Relaxed structures from a DFT study of Gd on In's site in InAl3P4 (P-43m)

They can include metastable forms and reference structures, such as a clean host or a free molecule. Learned potentials proposed many of the starting structures, and made any amorphous part.

A periodic cell (Al18GdIn5P24), relaxed in r2SCAN with forces of up to 0.22 eV/Å left:
48
Lattice="-5.5794 -5.5794 5.5794 -5.5794 5.5794 5.5794 -5.5794 0 -11.1589" pbc="T T T"
P -7.017 1.437 -7.05
Gd -11.161 -5.557 -5.575
Al -8.333 -2.755 -5.572
In -5.561 0 -5.599
Al -8.344 2.759 -5.586
P -7.004 -1.428 -4.121
P -9.702 1.452 -4.125
P -9.6 -4.022 -4.024
Al -11.149 -2.754 -2.763
Al -5.573 -2.785 -2.789
Al -13.925 -0.011 -2.808
Al -8.363 0.006 -2.793
Al -2.817 0.006 -2.829
Al -11.158 2.756 -2.762
P -4.112 -1.458 -1.464
P -7.033 1.462 -1.463
P -9.693 4.115 -1.461
P -7.017 -4.111 -1.436
P -9.695 -1.426 -1.438
P -12.617 1.435 -1.431
Al -8.367 -2.778 -0.002
In -11.158 -0.002 0.022
In -5.576 0 -0.033
Al -8.368 2.784 -0.002
P -9.718 -4.109 1.43
P -7.038 -1.422 1.43
P -4.119 1.436 1.426
P -12.622 -1.456 1.456
P -9.705 1.46 1.457
P -7.04 4.119 1.45
Al -11.165 -2.786 2.782
Al -5.587 -2.756 2.754
Al -13.918 0.007 2.821
Al -8.371 0.007 2.786
Al -2.813 -0.011 2.804
Al -5.579 2.759 2.757
P -7.133 -4.026 4.017
P -4.046 4.027 4.04
P -4.134 -1.461 4.133
P -9.727 -1.432 4.111
P -7.033 1.451 4.121
Al -8.399 -2.757 5.565
In -11.168 -0.002 5.588
In -5.575 0.003 5.575
Al -8.393 2.756 5.579
P -7.021 -1.456 7.017
P -9.719 1.435 7.045
P -7.12 4.02 7.12

A periodic cell (Al18GdIn5P24, charge +2), relaxed in r2SCAN:
48
Lattice="-5.5794 -5.5794 5.5794 -5.5794 5.5794 5.5794 -5.5794 0 -11.1589" pbc="T T T"
P -6.113 -0.584 -9.359
Al -8.17 0.15 -8.267
P -7.087 1.597 -6.816
Al -8.546 -2.949 -5.618
In -11.063 0 -5.554
In -5.688 -0.06 -5.543
Al -8.424 2.925 -5.454
P -12.549 -1.474 -4.165
P -7.208 -1.551 -4.129
P -9.725 1.526 -4.062
P -10.079 -4.483 -3.896
Al -2.807 0.196 -2.978
Al -5.642 -2.787 -2.852
Al -13.854 -0.005 -2.854
Al -8.397 0.028 -2.767
Al -11.23 -2.791 -2.672
Al -10.981 2.95 -2.646
P -4.084 -1.401 -1.571
P -15.214 -1.398 -1.495
P -9.734 -1.415 -1.455
P -12.616 1.535 -1.513
P -7.025 -4.074 -1.412
P -7.002 1.462 -1.446
P -9.576 4.119 -1.197
Al -8.413 -2.747 -0.021
In -11.194 0.045 -0.005
In -5.558 -0.015 -0.027
Al -8.277 2.728 0.13
P -9.821 -4.059 1.383
P -7.025 -1.442 1.406
P -3.967 1.355 1.362
P -12.636 -1.344 1.533
P -9.703 1.438 1.505
P -6.959 4.124 1.553
Al -5.302 2.752 2.642
Al -5.56 -2.727 2.733
Al -11.175 -2.721 2.807
Al -8.34 -0.028 2.758
Al -13.967 -0.01 2.955
P -6.978 -4.093 4.041
P -9.664 -1.437 4.141
P -4.055 -1.432 4.052
P -6.904 1.474 4.062
Gd -6.611 4.53 4.808
Al -8.859 2.256 5.055
Al -8.285 -2.794 5.521
In -11.183 -0.031 5.577
P -9.674 1.464 7.029

A periodic cell (Al18GdIn5P24, charge -2), relaxed in r2SCAN with forces of up to 0.20 eV/Å left:
48
Lattice="-5.5794 -5.5794 5.5794 -5.5794 5.5794 5.5794 -5.5794 0 -11.1589" pbc="T T T"
P -7.043 1.414 -7.05
Al -8.367 -2.833 -5.585
In -5.578 -0.006 -5.6
Al -8.344 2.73 -5.58
P -9.631 -4.115 -4.061
P -7.035 -1.462 -4.143
P -9.708 1.434 -4.129
P -12.722 4.006 -3.992
Al -11.166 -2.835 -2.8
Al -5.594 -2.793 -2.807
Al -8.364 0.005 -2.799
Al -2.81 -0.027 -2.813
Al -11.152 2.72 -2.757
P -15.176 -1.529 -1.516
P -9.709 -1.464 -1.474
P -4.127 -1.467 -1.472
P -7.037 1.458 -1.474
P -9.695 4.103 -1.465
P -7.024 -4.112 -1.437
P -12.614 1.409 -1.439
Al -8.385 -2.78 -0.013
In -11.145 -0.016 0.004
In -5.577 -0.008 -0.034
Gd -0.122 -0.017 -0.048
Al -8.374 2.776 -0.013
P -9.725 -4.126 1.426
P -12.615 -1.468 1.449
P -7.05 -1.42 1.415
P -4.133 1.456 1.432
P -9.707 1.449 1.451
P -7.055 4.113 1.453
Al -11.166 -2.79 2.769
Al -5.594 -2.743 2.752
Al -13.91 0.007 2.819
Al -8.366 -0.015 2.792
Al -2.839 -0.007 2.795
Al -5.58 2.811 2.793
P -7.172 -3.985 3.985
P -4.15 -1.473 4.134
P -9.743 -1.427 4.105
P -7.045 1.471 4.12
Al -8.404 -2.738 5.561
In -11.184 -0.018 5.587
In -5.604 -0.004 5.556
Al -8.392 2.784 5.585
P -7.032 -1.467 7.011
P -9.729 1.435 7.042
Al -8.356 -0.009 8.35

A periodic cell (Al18GdIn5P24, charge -1, atomic moments summing to 0.2 μB), relaxed in r2SCAN with forces of up to 0.20 eV/Å left:
48
Lattice="-5.5794 -5.5794 5.5794 -5.5794 5.5794 5.5794 -5.5794 0 -11.1589" pbc="T T T"
P -7.019 1.438 -7.048
Al -8.354 -2.78 -5.578
In -5.561 0 -5.595
Al -8.348 2.755 -5.588
P -7.015 -1.43 -4.131
P -9.699 1.455 -4.122
P -9.6 -4.038 -4.02
Al -11.155 -2.775 -2.781
Al -5.576 -2.769 -2.795
Al -13.929 0.006 -2.803
Al -8.36 0.003 -2.791
Al -2.825 0.003 -2.835
Al -11.162 2.749 -2.765
P -4.112 -1.458 -1.463
P -7.032 1.47 -1.466
P -9.695 4.116 -1.465
P -7.013 -4.102 -1.435
P -9.7 -1.43 -1.447
P -12.616 1.432 -1.43
Al -8.364 -2.758 -0.004
In -11.15 -0.003 0.022
In -5.58 0 -0.033
Gd -0.011 0.006 0.009
Al -8.368 2.798 -0.004
P -9.717 -4.099 1.427
P -7.028 -1.427 1.438
P -4.122 1.438 1.427
P -12.621 -1.455 1.456
P -9.702 1.467 1.457
P -7.04 4.121 1.453
Al -11.159 -2.769 2.783
Al -5.58 -2.777 2.776
Al -13.908 0.005 2.828
Al -8.37 0.002 2.781
Al -2.811 0.01 2.801
Al -5.575 2.758 2.763
P -7.137 -4.039 4.015
P -4.035 4.033 4.032
P -4.135 -1.457 4.137
P -9.716 -1.434 4.117
P -7.039 1.457 4.119
Al -8.381 -2.775 5.57
In -11.167 -0.005 5.582
In -5.576 0.016 5.573
Al -8.392 2.752 5.584
P -7.019 -1.453 7.014
P -9.72 1.433 7.046
P -7.133 4.02 7.132

A periodic cell (Al18GdIn5P24, charge +1, atomic moments summing to 0.6 μB), relaxed in r2SCAN with forces of up to 0.19 eV/Å left:
48
Lattice="-5.5794 -5.5794 5.5794 -5.5794 5.5794 5.5794 -5.5794 0 -11.1589" pbc="T T T"
P -7.054 1.433 -7.051
Al -8.292 -2.735 -5.621
In -5.569 0.005 -5.615
Al -8.383 2.773 -5.591
Gd -11.102 -5.368 -5.498
P -7 -1.433 -4.114
P -9.71 1.441 -4.137
P -9.458 -3.916 -3.88
Al -8.368 0.01 -2.807
Al -2.828 -0.029 -2.846
Al -11.161 2.766 -2.8
Al -5.587 2.775 -2.804
Al -11.201 -2.73 -2.724
P -4.121 -1.464 -1.465
P -12.614 1.427 -1.466
P -7.037 1.449 -1.465
P -9.708 4.1 -1.46
P -6.998 -4.11 -1.421
P -9.686 -1.427 -1.442
Al -8.37 -2.789 0.003
In -11.167 0.001 0.021
In -5.576 -0.003 -0.03
Al -8.369 2.769 -0.008
P -9.726 -4.125 1.425
P -12.622 -1.472 1.443
P -7.043 -1.436 1.435
P -9.701 1.445 1.449
P -4.135 1.439 1.445
P -7.043 4.106 1.439
Al -5.585 -2.779 2.739
Al -8.373 -0.006 2.79
Al -2.822 -0.027 2.784
Al -11.143 2.78 2.788
Al -5.597 2.77 2.777
Al -13.871 -0.056 2.868
P -7.149 -4.059 3.998
P -9.729 -1.451 4.102
P -4.146 -1.481 4.126
P -7.039 1.437 4.115
P -4.117 4.088 4.092
Al -8.419 -2.783 5.562
In -11.154 -0.022 5.596
In -5.585 -0.003 5.569
Al -8.373 2.768 5.561
P -7.036 -1.478 7.005
P -9.7 1.442 7.029
P -7.074 4.075 7.055
Al -8.368 -0.028 8.348

A periodic cell (Al36GdIn11P48), relaxed in r2SCAN:
96
Lattice="5.5794 11.1589 5.5794 5.5794 5.5794 -11.1589 -5.5794 11.1589 -5.5794" pbc="T T T"
P 1.454 15.284 -12.613
In 0.002 11.168 -11.162
Al 2.789 13.948 -11.158
In -0.003 16.744 -11.161
Al 2.79 19.53 -11.154
P 4.125 9.703 -9.706
P 1.461 12.614 -9.702
P -1.453 15.281 -9.706
P 4.129 15.28 -9.708
P 1.458 18.193 -9.7
P 4.126 20.868 -9.706
Al 0.003 8.368 -8.371
Al 2.789 11.154 -8.369
Al 0.003 13.945 -8.374
Al 5.579 13.945 -8.369
Al 2.792 16.73 -8.374
Al 5.577 19.529 -8.374
Al 2.786 22.309 -8.367
Al 5.586 8.396 -8.342
Al 5.572 25.083 -8.342
P 4.116 7.04 -7.041
P 1.454 9.701 -7.033
P 7.033 9.726 -7.01
P -1.462 12.619 -7.044
P 4.115 12.617 -7.04
P 1.457 15.276 -7.042
P 7.032 15.282 -7.034
P 4.119 18.196 -7.045
P 1.449 20.86 -7.033
P 7.021 20.875 -7.04
P 4.111 23.761 -7.022
Al 2.787 2.788 -5.576
In -0.002 5.588 -5.577
Al 2.785 8.365 -5.577
Gd -5.574 11.149 -5.573
In -0.001 11.165 -5.583
In 5.561 11.166 -5.567
Al 2.788 13.947 -5.581
Al 8.339 13.922 -5.571
Al -2.763 13.976 -5.573
In 0.014 16.746 -5.599
In 5.579 16.745 -5.582
Al 2.794 19.529 -5.586
Al 8.347 19.55 -5.585
P 1.457 7.034 -4.119
P -1.453 9.705 -4.127
P 4.117 9.697 -4.124
P 1.459 12.613 -4.122
P 7.015 12.601 -4.11
P -1.43 15.305 -4.128
P 4.127 15.282 -4.131
P 1.47 18.181 -4.143
P 7.041 18.194 -4.121
P 4.147 20.859 -4.146
P -4.041 12.703 -4.041
P 9.617 15.198 -4.039
Al 2.79 5.574 -2.792
Al 0.001 8.368 -2.79
Al 5.579 8.368 -2.792
Al -2.766 11.165 -2.767
Al 2.785 11.15 -2.788
Al 0.006 13.951 -2.79
Al 5.573 13.95 -2.786
Al -2.788 16.735 -2.789
Al 2.793 16.731 -2.794
Al 8.34 16.726 -2.762
Al 0.008 19.503 -2.82
Al 2.817 22.307 -2.819
P 1.455 4.124 -1.455
P -1.463 7.039 -1.463
P 4.119 7.037 -1.465
P 1.452 9.699 -1.452
P 4.114 12.616 -1.461
P 1.455 15.288 -1.454
P -1.463 18.203 -1.463
P 4.137 18.182 -1.469
P 1.54 20.779 -1.542
P -1.444 12.624 -1.445
P 7.013 15.278 -1.433
In -0.002 5.585 -0.003
Al 2.79 8.365 -0.001
In 0 11.16 -0.001
In 5.577 11.166 -0.002
Al 2.786 13.949 -0.002
In 0 16.75 -0.002
Al 2.817 19.504 -0.007
P 1.445 12.617 1.445
P 4.12 15.296 1.441
P 1.458 7.034 1.458
P 4.125 9.704 1.452
P 7.037 12.615 1.46
P 1.461 18.202 1.46
Al 2.769 11.162 2.769
Al 5.574 13.97 2.768
Al 2.788 16.735 2.788
P 4.047 12.693 4.047

A periodic cell (Al18GdIn5P24, charge +1, net moment 1 μB), relaxed in HSE06:
48
Lattice="-5.5794 -5.5794 5.5794 -5.5794 5.5794 5.5794 -5.5794 0 -11.1589" pbc="T T T"
P -7.057 1.421 -7.049
Al -8.288 -2.721 -5.651
In -5.564 0.01 -5.605
Al -8.388 2.771 -5.6
Gd -11.038 -5.393 -5.438
P -7.008 -1.44 -4.119
P -9.713 1.444 -4.141
P -9.432 -3.863 -3.852
Al -8.373 0.012 -2.809
Al -2.808 -0.02 -2.822
Al -11.169 2.764 -2.805
Al -5.585 2.776 -2.801
Al -11.235 -2.718 -2.721
P -4.124 -1.463 -1.467
P -12.614 1.418 -1.472
P -7.04 1.45 -1.472
P -9.719 4.097 -1.459
P -7.014 -4.109 -1.436
P -9.694 -1.435 -1.449
Al -8.374 -2.791 0.005
In -11.165 0.004 0.022
In -5.582 -0.003 -0.031
Al -8.368 2.77 -0.009
P -9.713 -4.128 1.44
P -12.621 -1.478 1.433
P -7.041 -1.439 1.43
P -4.137 1.442 1.435
P -7.046 4.11 1.438
P -9.698 1.446 1.45
Al -5.603 -2.788 2.748
Al -8.37 -0.008 2.787
Al -2.823 -0.026 2.768
Al -11.142 2.781 2.784
Al -5.597 2.771 2.77
Al -13.875 -0.072 2.863
P -7.093 -4.101 4.055
P -9.727 -1.451 4.104
P -4.156 -1.468 4.114
P -7.04 1.444 4.114
P -4.127 4.091 4.094
Al -8.41 -2.794 5.548
In -11.157 -0.021 5.59
In -5.59 0.002 5.566
Al -8.38 2.769 5.56
P -7.049 -1.467 6.996
P -9.713 1.446 7.027
P -7.068 4.077 7.044
Al -8.383 -0.027 8.345

A periodic cell (Al18GdIn5P24), relaxed in HSE06 with forces of up to 0.15 eV/Å left:
48
Lattice="-5.5794 -5.5794 5.5794 -5.5794 5.5794 5.5794 -5.5794 0 -11.1589" pbc="T T T"
P -7.021 1.436 -7.052
P -9.714 -1.454 -7.019
Gd -11.16 -5.558 -5.576
Al -8.339 -2.764 -5.573
In -5.56 0 -5.604
Al -8.35 2.763 -5.59
P -7.009 -1.429 -4.129
P -9.701 1.453 -4.127
P -12.679 4.038 -4.056
P -9.62 -4.039 -4.042
Al -11.152 -2.761 -2.769
Al -5.579 -2.784 -2.79
Al -13.928 -0.01 -2.804
Al -8.366 0.004 -2.794
Al -2.812 0.011 -2.818
Al -11.16 2.759 -2.768
P -4.109 -1.465 -1.466
P -7.034 1.465 -1.471
P -9.691 4.115 -1.467
P -7.023 -4.112 -1.435
P -9.707 -1.426 -1.438
P -12.611 1.432 -1.43
Al -8.368 -2.772 -0.002
In -11.156 0.001 0.033
In -5.572 0.002 -0.041
Al -8.367 2.785 -0.004
P -9.713 -4.113 1.429
P -7.025 -1.425 1.429
P -4.121 1.435 1.427
P -12.624 -1.462 1.458
P -9.699 1.466 1.465
P -7.046 4.116 1.459
Al -11.157 -2.785 2.782
Al -5.583 -2.76 2.763
Al -13.923 0.011 2.811
Al -8.367 0.003 2.785
Al -2.81 -0.014 2.798
Al -5.576 2.762 2.761
P -7.112 -4.041 4.037
P -9.725 -1.431 4.121
P -7.037 1.455 4.118
P -4.06 4.043 4.052
Al -8.394 -2.764 5.565
In -11.175 -0.003 5.592
In -5.581 0.008 5.576
Al -8.387 2.76 5.586
P -7.024 -1.455 7.017
P -9.72 1.433 7.043

A periodic cell (Al18GdIn5P24, charge -1, net moment 1 μB), relaxed in HSE06 with forces of up to 0.12 eV/Å left:
48
Lattice="-5.5794 -5.5794 5.5794 -5.5794 5.5794 5.5794 -5.5794 0 -11.1589" pbc="T T T"
P -9.713 -1.445 -7.023
P -7.019 1.437 -7.048
Al -8.368 -2.79 -5.583
In -5.561 -0.002 -5.597
Al -8.355 2.754 -5.594
P -7.023 -1.437 -4.141
P -9.696 1.456 -4.117
P -9.611 -4.056 -4.032
P -12.694 4.037 -4.042
Al -11.16 -2.784 -2.795
Al -5.582 -2.765 -2.794
Al -13.937 0.013 -2.793
Al -8.361 -0.002 -2.79
Al -2.824 0.007 -2.83
Al -11.166 2.752 -2.77
P -4.107 -1.464 -1.463
P -9.714 -1.434 -1.452
P -7.031 1.474 -1.473
P -9.696 4.116 -1.469
P -7.02 -4.098 -1.434
P -12.608 1.431 -1.425
Al -8.365 -2.747 -0.003
In -11.146 -0.002 0.032
In -5.579 0 -0.041
Al -8.367 2.8 -0.006
P -9.713 -4.099 1.423
P -7.013 -1.431 1.443
P -4.127 1.438 1.424
P -12.625 -1.462 1.454
P -9.697 1.476 1.465
P -7.042 4.117 1.46
Al -11.153 -2.765 2.782
Al -5.573 -2.787 2.79
Al -13.909 0.006 2.823
Al -8.37 -0.004 2.78
Al -2.805 0.013 2.791
Al -5.572 2.758 2.769
P -7.123 -4.056 4.029
P -4.048 4.046 4.044
P -9.711 -1.438 4.13
P -7.046 1.458 4.114
Gd -5.586 -5.569 5.587
Al -8.369 -2.784 5.574
In -11.175 -0.006 5.583
In -5.579 0.023 5.574
Al -8.386 2.754 5.59
P -7.023 -1.442 7.017
P -9.723 1.431 7.041

A periodic cell (Al18GdIn5P24, charge +2), relaxed in HSE06:
48
Lattice="-5.5794 -5.5794 5.5794 -5.5794 5.5794 5.5794 -5.5794 0 -11.1589" pbc="T T T"
P -6.108 -0.583 -9.348
Al -8.171 0.148 -8.266
P -9.635 -1.429 -7.1
P -7.083 1.592 -6.814
Al -8.546 -2.952 -5.623
In -5.691 -0.066 -5.54
In -11.065 0.001 -5.549
Al -8.42 2.923 -5.448
P -12.55 -1.479 -4.167
P -7.213 -1.56 -4.133
P -9.723 1.523 -4.061
P -10.084 -4.488 -3.902
Al -2.807 0.2 -2.973
Al -5.642 -2.789 -2.854
Al -13.848 -0.004 -2.854
Al -8.39 0.027 -2.77
Al -11.227 -2.794 -2.672
Al -10.975 2.949 -2.642
P -4.089 -1.395 -1.568
P -15.204 -1.398 -1.494
P -9.732 -1.413 -1.458
P -12.613 1.538 -1.513
P -7.023 -4.073 -1.411
P -7.004 1.463 -1.444
P -9.574 4.124 -1.194
Al -8.414 -2.749 -0.022
In -11.193 0.045 -0.009
In -5.563 -0.015 -0.025
Al -8.277 2.726 0.135
P -9.826 -4.059 1.382
P -7.03 -1.444 1.408
P -3.969 1.35 1.362
P -12.632 -1.341 1.532
P -9.71 1.436 1.499
P -6.963 4.124 1.559
Al -5.3 2.753 2.643
Al -5.554 -2.722 2.727
Al -11.179 -2.722 2.808
Al -8.345 -0.024 2.755
Al -13.968 -0.006 2.953
P -6.976 -4.078 4.04
P -9.668 -1.433 4.136
P -6.898 1.472 4.063
Gd -6.602 4.54 4.796
Al -8.858 2.258 5.056
Al -8.296 -2.79 5.522
In -11.189 -0.035 5.575
P -9.678 1.454 7.026

A periodic cell (Al18GdIn5P24, charge -2), relaxed in HSE06:
48
Lattice="-5.5794 -5.5794 5.5794 -5.5794 5.5794 5.5794 -5.5794 0 -11.1589" pbc="T T T"
P -7.042 1.41 -7.052
Al -8.376 -2.84 -5.584
In -5.573 0 -5.596
Al -8.346 2.725 -5.581
P -7.039 -1.46 -4.152
P -9.642 -4.127 -4.066
P -9.712 1.429 -4.132
P -12.706 4.019 -3.999
Al -11.169 -2.839 -2.805
Al -5.599 -2.789 -2.81
Al -8.365 0.004 -2.799
Al -2.806 -0.029 -2.808
Al -11.155 2.719 -2.759
P -15.177 -1.528 -1.511
P -9.721 -1.46 -1.476
P -4.128 -1.472 -1.473
P -7.036 1.457 -1.473
P -9.701 4.106 -1.466
P -7.023 -4.11 -1.433
P -12.616 1.407 -1.439
Gd -0.113 -0.022 -0.055
Al -8.389 -2.774 -0.016
In -11.144 -0.01 0.012
In -5.577 -0.015 -0.036
Al -8.377 2.778 -0.017
P -9.718 -4.123 1.433
P -12.62 -1.466 1.447
P -7.046 -1.428 1.417
P -4.14 1.458 1.427
P -9.702 1.451 1.458
P -7.055 4.109 1.452
Al -11.17 -2.787 2.767
Al -5.59 -2.745 2.762
Al -13.912 0.011 2.821
Al -8.362 -0.02 2.795
Al -2.838 -0.003 2.784
Al -5.579 2.812 2.796
P -7.159 -3.995 3.996
P -4.143 -1.466 4.135
P -9.741 -1.434 4.109
P -7.047 1.474 4.119
Al -8.395 -2.742 5.564
In -11.183 -0.022 5.588
In -5.608 -0.004 5.551
Al -8.385 2.792 5.587
P -7.031 -1.461 7.017
P -9.73 1.44 7.037
Al -8.366 -0.004 8.351

A periodic cell (Al18GdIn5P24, charge +1, net moment 1 μB), relaxed in DD-RSH-CAM:
48
Lattice="-5.5794 -5.5794 5.5794 -5.5794 5.5794 5.5794 -5.5794 0 -11.1589" pbc="T T T"
P -7.061 1.423 -7.051
Al -8.288 -2.723 -5.651
In -5.564 0.009 -5.606
Al -8.39 2.773 -5.599
Gd -11.037 -5.384 -5.437
P -7.011 -1.441 -4.117
P -9.711 1.446 -4.139
P -9.427 -3.86 -3.847
Al -8.373 0.012 -2.809
Al -2.809 -0.021 -2.823
Al -11.169 2.765 -2.806
Al -5.585 2.776 -2.801
Al -11.235 -2.719 -2.721
P -4.121 -1.467 -1.47
P -9.691 -1.438 -1.452
P -12.616 1.42 -1.474
P -7.043 1.452 -1.474
P -9.717 4.094 -1.461
P -7.016 -4.108 -1.437
Al -8.374 -2.791 0.005
In -11.164 0.002 0.021
In -5.581 -0.004 -0.032
Al -8.368 2.769 -0.008
P -9.712 -4.126 1.441
P -12.623 -1.48 1.436
P -7.043 -1.441 1.432
P -4.135 1.444 1.438
P -7.049 4.107 1.441
P -9.696 1.448 1.453
Al -5.601 -2.788 2.747
Al -8.37 -0.007 2.787
Al -2.822 -0.027 2.767
Al -11.143 2.78 2.784
Al -5.598 2.772 2.771
Al -13.875 -0.072 2.863
P -7.097 -4.099 4.051
P -9.724 -1.453 4.101
P -4.152 -1.472 4.112
P -7.043 1.445 4.112
P -4.129 4.092 4.096
Al -8.41 -2.795 5.548
In -11.156 -0.022 5.59
In -5.59 0.001 5.566
Al -8.379 2.769 5.561
P -7.052 -1.47 6.998
P -9.709 1.447 7.029
P -7.067 4.078 7.042
Al -8.384 -0.027 8.346

A periodic cell (Al18GdIn5P24), relaxed in DD-RSH-CAM with forces of up to 0.18 eV/Å left:
48
Lattice="-5.5794 -5.5794 5.5794 -5.5794 5.5794 5.5794 -5.5794 0 -11.1589" pbc="T T T"
P -7.024 1.438 -7.053
P -9.711 -1.456 -7.022
Gd -11.161 -5.556 -5.575
Al -8.339 -2.764 -5.573
In -5.56 0 -5.604
Al -8.351 2.764 -5.591
P -7.011 -1.43 -4.127
P -9.699 1.456 -4.125
P -12.679 4.037 -4.055
P -9.619 -4.038 -4.042
Al -11.152 -2.761 -2.77
Al -5.58 -2.784 -2.79
Al -13.929 -0.011 -2.803
Al -8.367 0.004 -2.794
Al -2.812 0.011 -2.817
Al -11.16 2.759 -2.768
P -4.106 -1.468 -1.468
P -7.036 1.467 -1.472
P -9.689 4.112 -1.469
P -7.025 -4.11 -1.437
P -9.704 -1.429 -1.441
P -12.612 1.434 -1.432
Al -8.368 -2.772 -0.002
In -11.156 0 0.033
In -5.572 0.001 -0.041
Al -8.367 2.785 -0.004
P -9.711 -4.111 1.431
P -7.027 -1.426 1.431
P -4.12 1.437 1.429
P -12.627 -1.464 1.46
P -9.697 1.468 1.467
P -7.048 4.114 1.461
Al -11.158 -2.785 2.782
Al -5.583 -2.76 2.763
Al -13.923 0.011 2.811
Al -8.367 0.003 2.785
Al -2.809 -0.014 2.797
Al -5.576 2.763 2.762
P -7.112 -4.04 4.036
P -9.722 -1.433 4.118
P -7.039 1.457 4.117
P -4.061 4.043 4.053
Al -8.394 -2.765 5.565
In -11.175 -0.004 5.592
In -5.58 0.007 5.576
Al -8.387 2.761 5.586
P -7.027 -1.457 7.019
P -9.718 1.435 7.045

A periodic cell (Al18GdIn5P24, charge -1, net moment 1 μB), relaxed in DD-RSH-CAM with forces of up to 0.14 eV/Å left:
48
Lattice="-5.5794 -5.5794 5.5794 -5.5794 5.5794 5.5794 -5.5794 0 -11.1589" pbc="T T T"
P -7.021 1.438 -7.05
P -9.711 -1.447 -7.025
Al -8.367 -2.789 -5.583
In -5.56 -0.002 -5.597
Al -8.356 2.755 -5.594
P -7.025 -1.439 -4.139
P -9.694 1.458 -4.115
P -9.61 -4.055 -4.032
P -12.694 4.035 -4.042
Al -11.16 -2.784 -2.794
Al -5.582 -2.764 -2.793
Al -13.937 0.011 -2.793
Al -8.36 -0.002 -2.79
Al -2.824 0.007 -2.83
Al -11.166 2.751 -2.77
P -4.103 -1.467 -1.465
P -9.712 -1.436 -1.455
P -7.034 1.477 -1.475
P -9.694 4.113 -1.473
P -7.022 -4.095 -1.435
P -12.61 1.432 -1.427
Al -8.365 -2.746 -0.003
In -11.146 -0.003 0.033
In -5.579 -0.001 -0.042
Al -8.367 2.801 -0.006
P -9.712 -4.096 1.425
P -7.015 -1.432 1.445
P -4.125 1.44 1.426
P -12.628 -1.464 1.456
P -9.695 1.478 1.466
P -7.044 4.115 1.463
Al -11.153 -2.764 2.782
Al -5.573 -2.786 2.789
Al -13.909 0.006 2.823
Al -8.371 -0.004 2.78
Al -2.805 0.012 2.791
Al -5.573 2.759 2.769
P -7.123 -4.055 4.028
P -4.049 4.047 4.045
P -9.708 -1.44 4.127
P -7.048 1.46 4.112
Gd -5.587 -5.568 5.588
Al -8.369 -2.784 5.574
In -11.175 -0.006 5.583
In -5.578 0.023 5.574
Al -8.385 2.753 5.59
P -7.025 -1.444 7.019
P -9.721 1.432 7.043

A periodic cell (Al18GdIn5P24, charge +2), relaxed in DD-RSH-CAM with forces of up to 0.11 eV/Å left:
48
Lattice="-5.5794 -5.5794 5.5794 -5.5794 5.5794 5.5794 -5.5794 0 -11.1589" pbc="T T T"
P -6.108 -0.585 -9.336
Al -8.171 0.15 -8.263
P -7.088 1.598 -6.813
Al -8.548 -2.954 -5.625
In -5.693 -0.069 -5.543
In -11.063 -0.001 -5.549
Al -8.422 2.927 -5.445
P -12.551 -1.483 -4.165
P -7.22 -1.564 -4.133
P -9.721 1.525 -4.058
P -10.083 -4.488 -3.904
Al -2.806 0.203 -2.974
Al -5.644 -2.788 -2.856
Al -13.847 -0.003 -2.857
Al -8.391 0.027 -2.77
Al -11.228 -2.797 -2.673
Al -10.972 2.948 -2.638
P -4.09 -1.396 -1.575
P -15.203 -1.392 -1.491
P -9.73 -1.418 -1.462
P -12.616 1.54 -1.517
P -7.025 -4.07 -1.413
P -7.006 1.464 -1.446
P -9.568 4.121 -1.193
Al -8.415 -2.749 -0.022
In -11.193 0.045 -0.011
In -5.563 -0.016 -0.026
Al -8.275 2.724 0.137
P -9.827 -4.058 1.381
P -7.033 -1.447 1.408
P -3.967 1.352 1.365
P -12.633 -1.341 1.534
P -9.71 1.437 1.501
P -6.966 4.122 1.562
Al -5.298 2.756 2.645
Al -5.554 -2.72 2.725
Al -11.179 -2.722 2.809
Al -8.346 -0.025 2.755
Al -13.969 -0.005 2.952
P -6.972 -4.077 4.041
P -9.666 -1.435 4.135
P -4.052 -1.432 4.054
P -6.897 1.468 4.059
Gd -6.609 4.535 4.803
Al -8.856 2.259 5.051
Al -8.295 -2.79 5.522
In -11.188 -0.033 5.577
P -9.672 1.461 7.027

A periodic cell (Al18GdIn5P24, charge -2), relaxed in DD-RSH-CAM:
48
Lattice="-5.5794 -5.5794 5.5794 -5.5794 5.5794 5.5794 -5.5794 0 -11.1589" pbc="T T T"
P -7.045 1.411 -7.055
Al -8.376 -2.841 -5.585
In -5.573 -0.001 -5.596
Al -8.346 2.724 -5.581
P -7.041 -1.462 -4.151
P -9.639 -4.124 -4.063
P -9.71 1.43 -4.129
P -12.708 4.016 -3.997
Al -11.169 -2.84 -2.805
Al -5.598 -2.788 -2.81
Al -8.364 0.003 -2.798
Al -2.808 -0.028 -2.809
Al -11.155 2.717 -2.759
P -15.176 -1.529 -1.512
P -9.72 -1.462 -1.479
P -4.125 -1.475 -1.475
P -7.038 1.459 -1.475
P -9.699 4.104 -1.469
P -7.025 -4.107 -1.435
P -12.618 1.409 -1.441
Gd -0.111 -0.02 -0.053
Al -8.389 -2.772 -0.016
In -11.143 -0.011 0.013
In -5.577 -0.015 -0.036
Al -8.377 2.779 -0.017
P -9.716 -4.12 1.434
P -12.624 -1.468 1.449
P -7.048 -1.43 1.42
P -4.137 1.46 1.428
P -9.7 1.455 1.46
P -7.058 4.106 1.455
Al -11.17 -2.786 2.767
Al -5.59 -2.745 2.763
Al -13.911 0.01 2.822
Al -8.363 -0.019 2.795
Al -2.839 -0.002 2.784
Al -5.578 2.811 2.795
P -7.161 -3.994 3.994
P -4.14 -1.468 4.133
P -9.738 -1.436 4.106
P -7.049 1.478 4.116
Al -8.394 -2.742 5.564
In -11.183 -0.022 5.588
In -5.608 -0.002 5.551
Al -8.386 2.79 5.588
P -7.033 -1.463 7.019
P -9.729 1.442 7.04
Al -8.366 -0.004 8.35
